DFT results

| Compound | Case | Functional | Remark | Result |
|---|---|---|---|---|
| Zn + Xe system (two neutral atoms in free space) | lowest electronic state found | scalar-relativistic r2SCAN | - | splitting between the two lowest-energy electron configurations found (R = 0.4 Å) 0.50 eV; splitting between the two lowest-energy electron configurations found (R = 0.45 Å) 0.84 eV; splitting between the two lowest-energy electron configurations found (R = 0.5 Å) 0.37 eV; splitting between the two lowest-energy electron configurations found (R = 0.6 Å) 0.24 eV; splitting between the two lowest-energy electron configurations found (R = 0.7 Å) 0.11 eV; splitting between the two lowest-energy electron configurations found (R = 0.8 Å) 0.42 eV |
| N + Sc system (two neutral atoms in free space) | lowest electronic state found | scalar-relativistic r2SCAN | the basis may hold a barely bound electron too tightly | splitting between the two lowest-energy electron configurations found (R = 0.5 Å) 0.19 eV |
| Sb + Hf system (two neutral atoms in free space) | lowest electronic state found | scalar-relativistic r2SCAN | - | splitting between the two lowest-energy electron configurations found (R = 1.1 Å) 0.50 eV; splitting between the two lowest-energy electron configurations found (R = 1.3 Å) 0.88 eV; splitting between the two lowest-energy electron configurations found (R = 1.4 Å) 0.04 eV; splitting between the two lowest-energy electron configurations found (R = 1.5 Å) 0.34 eV; splitting between the two lowest-energy electron configurations found (R = 1.6 Å) 0.61 eV; splitting between the two lowest-energy electron configurations found (R = 1.8 Å) 0.23 eV |
| Ti + Au system (two neutral atoms in free space) | lowest electronic state found | scalar-relativistic r2SCAN | - | splitting between the two lowest-energy electron configurations found (R = 0.35 Å) 0.16 eV; splitting between the two lowest-energy electron configurations found (R = 0.45 Å) 0.08 eV; splitting between the two lowest-energy electron configurations found (R = 0.5 Å) 0.25 eV; splitting between the two lowest-energy electron configurations found (R = 0.7 Å) 0.26 eV; splitting between the two lowest-energy electron configurations found (R = 1 Å) 0.11 eV; splitting between the two lowest-energy electron configurations found (R = 1.1 Å) 0.35 eV |
| Mn + In system (two neutral atoms in free space) | lowest electronic state found | scalar-relativistic r2SCAN | - | splitting between the two lowest-energy electron configurations found (R = 1.5 Å) 0.81 eV; splitting between the two lowest-energy electron configurations found (R = 1.6 Å) 0.94 eV; splitting between the two lowest-energy electron configurations found (R = 1.8 Å) 0.79 eV; splitting between the two lowest-energy electron configurations found (R = 2 Å) 0.57 eV; splitting between the two lowest-energy electron configurations found (R = 2.2 Å) 0.09 eV; splitting between the two lowest-energy electron configurations found (R = 2.4 Å) 0.34 eV |
| He + Cd system (two neutral atoms in free space) | lowest electronic state found | scalar-relativistic r2SCAN | - | splitting between the two lowest-energy electron configurations found (R = 0.07 Å) 0.26 eV; splitting between the two lowest-energy electron configurations found (R = 0.1 Å) 0.37 eV; splitting between the two lowest-energy electron configurations found (R = 0.125 Å) 0.44 eV; splitting between the two lowest-energy electron configurations found (R = 0.15 Å) 0.46 eV; splitting between the two lowest-energy electron configurations found (R = 0.2 Å) 0.51 eV; splitting between the two lowest-energy electron configurations found (R = 0.25 Å) 0.41 eV |
| Ca + Sc system (two neutral atoms in free space) | lowest electronic state found | scalar-relativistic r2SCAN | - | splitting between the two lowest-energy electron configurations found (R = 0.2 Å) 0.80 eV; splitting between the two lowest-energy electron configurations found (R = 0.25 Å) 0.74 eV; splitting between the two lowest-energy electron configurations found (R = 0.3 Å) 0.40 eV; splitting between the two lowest-energy electron configurations found (R = 0.7 Å) 0.68 eV; splitting between the two lowest-energy electron configurations found (R = 0.8 Å) 0.52 eV; splitting between the two lowest-energy electron configurations found (R = 0.9 Å) 0.11 eV |
| single gas-phase pair of neutral Cd atoms | lowest electronic state found | scalar-relativistic r2SCAN | - | splitting between the two lowest-energy electron configurations found (R = 0.4 Å) 0.05 eV; splitting between the two lowest-energy electron configurations found (R = 0.5 Å) 0.43 eV; splitting between the two lowest-energy electron configurations found (R = 0.6 Å) 0.60 eV; splitting between the two lowest-energy electron configurations found (R = 0.7 Å) 0.92 eV; splitting between the two lowest-energy electron configurations found (R = 0.9 Å) 0.76 eV; splitting between the two lowest-energy electron configurations found (R = 1 Å) 0.08 eV |
| Mo + Tc system (two neutral atoms in free space) | lowest electronic state found | scalar-relativistic r2SCAN | - | splitting between the two lowest-energy electron configurations found (R = 0.3 Å) 0.19 eV; splitting between the two lowest-energy electron configurations found (R = 0.4 Å) 0.17 eV; splitting between the two lowest-energy electron configurations found (R = 0.45 Å) 0.08 eV; splitting between the two lowest-energy electron configurations found (R = 0.5 Å) 0.35 eV; splitting between the two lowest-energy electron configurations found (R = 0.6 Å) 0.66 eV; splitting between the two lowest-energy electron configurations found (R = 0.7 Å) 0.36 eV |
| Ne + Cl system (two neutral atoms in free space) | lowest electronic state found | scalar-relativistic r2SCAN | - | splitting between the two lowest-energy electron configurations found (R = 0.4 Å) 0.02 eV; splitting between the two lowest-energy electron configurations found (R = 0.45 Å) 0.71 eV; splitting between the two lowest-energy electron configurations found (R = 2 Å) 0.99 eV; splitting between the two lowest-energy electron configurations found (R = 2.2 Å) 0.53 eV; splitting between the two lowest-energy electron configurations found (R = 2.4 Å) 0.28 eV; splitting between the two lowest-energy electron configurations found (R = 2.6 Å) 0.14 eV |
| La + Pt system (two neutral atoms in free space) | lowest electronic state found | scalar-relativistic r2SCAN | - | splitting between the two lowest-energy electron configurations found (R = 0.4 Å) 0.62 eV; splitting between the two lowest-energy electron configurations found (R = 0.45 Å) 0.19 eV; splitting between the two lowest-energy electron configurations found (R = 0.6 Å) 0.41 eV; splitting between the two lowest-energy electron configurations found (R = 0.8 Å) 0.01 eV; splitting between the two lowest-energy electron configurations found (R = 0.9 Å) 0.37 eV; splitting between the two lowest-energy electron configurations found (R = 1 Å) 0.13 eV |
| Br + Pt system (two neutral atoms in free space) | lowest electronic state found | scalar-relativistic r2SCAN | - | splitting between the two lowest-energy electron configurations found (R = 0.35 Å) 0.34 eV; splitting between the two lowest-energy electron configurations found (R = 0.4 Å) 0.45 eV; splitting between the two lowest-energy electron configurations found (R = 1 Å) 0.17 eV; splitting between the two lowest-energy electron configurations found (R = 2 Å) 0.61 eV; splitting between the two lowest-energy electron configurations found (R = 2.2 Å) 0.25 eV |
| B + Se system (two neutral atoms in free space) | lowest electronic state found | scalar-relativistic r2SCAN | - | splitting between the two lowest-energy electron configurations found (R = 0.15 Å) 0.94 eV; splitting between the two lowest-energy electron configurations found (R = 0.2 Å) 0.56 eV; splitting between the two lowest-energy electron configurations found (R = 0.25 Å) 0.34 eV; splitting between the two lowest-energy electron configurations found (R = 0.3 Å) 0.23 eV; splitting between the two lowest-energy electron configurations found (R = 0.35 Å) 0.40 eV; splitting between the two lowest-energy electron configurations found (R = 0.4 Å) 0.61 eV |
| Sc + Ba system (two neutral atoms in free space) | lowest electronic state found | scalar-relativistic r2SCAN | - | splitting between the two lowest-energy electron configurations found (R = 2.2 Å) 0.03 eV; splitting between the two lowest-energy electron configurations found (R = 2.4 Å) 0.19 eV; splitting between the two lowest-energy electron configurations found (R = 2.6 Å) 0.28 eV |
| Xe + Au system (two neutral atoms in free space) | lowest electronic state found | scalar-relativistic r2SCAN | - | splitting between the two lowest-energy electron configurations found (R = 0.4 Å) 0.79 eV; splitting between the two lowest-energy electron configurations found (R = 0.45 Å) 0.13 eV; splitting between the two lowest-energy electron configurations found (R = 0.5 Å) 0.70 eV; splitting between the two lowest-energy electron configurations found (R = 0.7 Å) 0.75 eV; splitting between the two lowest-energy electron configurations found (R = 0.8 Å) 0.32 eV; splitting between the two lowest-energy electron configurations found (R = 0.9 Å) 0.37 eV |
| an isolated pair of neutral He and Hg atoms | lowest electronic state found | scalar-relativistic r2SCAN | - | splitting between the two lowest-energy electron configurations found (R = 0.35 Å) 0.21 eV; splitting between the two lowest-energy electron configurations found (R = 0.4 Å) 0.06 eV; splitting between the two lowest-energy electron configurations found (R = 0.45 Å) 0.02 eV; splitting between the two lowest-energy electron configurations found (R = 0.5 Å) 0.05 eV; splitting between the two lowest-energy electron configurations found (R = 0.6 Å) 0.09 eV; splitting between the two lowest-energy electron configurations found (R = 0.7 Å) 0.19 eV |
| an isolated pair of neutral Na and Xe atoms | lowest electronic state found | scalar-relativistic r2SCAN | - | splitting between the two lowest-energy electron configurations found (R = 0.4 Å) 0.33 eV; splitting between the two lowest-energy electron configurations found (R = 0.45 Å) 0.77 eV; splitting between the two lowest-energy electron configurations found (R = 0.5 Å) 0.02 eV; splitting between the two lowest-energy electron configurations found (R = 0.6 Å) 0.12 eV; splitting between the two lowest-energy electron configurations found (R = 0.7 Å) 0.97 eV; splitting between the two lowest-energy electron configurations found (R = 0.8 Å) 0.96 eV |
| Ar + As system (two neutral atoms in free space) | lowest electronic state found | scalar-relativistic r2SCAN | - | splitting between the two lowest-energy electron configurations found (R = 0.2 Å) 0.11 eV; splitting between the two lowest-energy electron configurations found (R = 0.25 Å) 0.97 eV; splitting between the two lowest-energy electron configurations found (R = 0.3 Å) 0.12 eV; splitting between the two lowest-energy electron configurations found (R = 0.35 Å) 0.74 eV; splitting between the two lowest-energy electron configurations found (R = 0.4 Å) 0.37 eV; splitting between the two lowest-energy electron configurations found (R = 0.5 Å) 0.90 eV |
| an isolated pair of neutral Si and Tc atoms | lowest electronic state found | scalar-relativistic r2SCAN | - | splitting between the two lowest-energy electron configurations found (R = 0.2 Å) 0.49 eV; splitting between the two lowest-energy electron configurations found (R = 0.25 Å) 0.61 eV; splitting between the two lowest-energy electron configurations found (R = 0.3 Å) 0.63 eV; splitting between the two lowest-energy electron configurations found (R = 0.35 Å) 0.59 eV; splitting between the two lowest-energy electron configurations found (R = 0.4 Å) 0.52 eV; splitting between the two lowest-energy electron configurations found (R = 0.6 Å) 0.47 eV |
| B + Os system (two neutral atoms in free space) | lowest electronic state found | scalar-relativistic r2SCAN | - | splitting between the two lowest-energy electron configurations found (R = 0.2 Å) 0.78 eV; splitting between the two lowest-energy electron configurations found (R = 0.25 Å) 0.87 eV; splitting between the two lowest-energy electron configurations found (R = 1 Å) 0.30 eV; splitting between the two lowest-energy electron configurations found (R = 1.2 Å) 0.74 eV; splitting between the two lowest-energy electron configurations found (R = 1.3 Å) 0.38 eV; splitting between the two lowest-energy electron configurations found (R = 1.4 Å) 0.10 eV |
| Tc + I system (two neutral atoms in free space) | lowest electronic state found | scalar-relativistic r2SCAN | - | splitting between the two lowest-energy electron configurations found (R = 0.45 Å) 0.78 eV; splitting between the two lowest-energy electron configurations found (R = 0.6 Å) 0.89 eV; splitting between the two lowest-energy electron configurations found (R = 0.7 Å) 0.17 eV; splitting between the two lowest-energy electron configurations found (R = 0.9 Å) 0.50 eV; splitting between the two lowest-energy electron configurations found (R = 1 Å) 0.34 eV; splitting between the two lowest-energy electron configurations found (R = 1.1 Å) 0.10 eV |
| P + Pb system (two neutral atoms in free space) | lowest electronic state found | scalar-relativistic r2SCAN | - | splitting between the two lowest-energy electron configurations found (R = 0.3 Å) 0.25 eV; splitting between the two lowest-energy electron configurations found (R = 0.35 Å) 0.70 eV; splitting between the two lowest-energy electron configurations found (R = 0.4 Å) 0.84 eV; splitting between the two lowest-energy electron configurations found (R = 0.45 Å) 0.04 eV; splitting between the two lowest-energy electron configurations found (R = 0.5 Å) 0.01 eV; splitting between the two lowest-energy electron configurations found (R = 0.6 Å) 0.70 eV |
| Na + Sc system (two neutral atoms in free space) | lowest electronic state found | scalar-relativistic r2SCAN | - | splitting between the two lowest-energy electron configurations found (R = 1.5 Å) 0.15 eV; splitting between the two lowest-energy electron configurations found (R = 1.6 Å) 0.31 eV; splitting between the two lowest-energy electron configurations found (R = 1.8 Å) 0.45 eV; splitting between the two lowest-energy electron configurations found (R = 2 Å) 0.44 eV; splitting between the two lowest-energy electron configurations found (R = 2.2 Å) 0.34 eV; splitting between the two lowest-energy electron configurations found (R = 2.4 Å) 0.22 eV |
| Cd + Lu system (two neutral atoms in free space) | lowest electronic state found | scalar-relativistic r2SCAN | - | splitting between the two lowest-energy electron configurations found (R = 2.8 Å) 0.37 eV |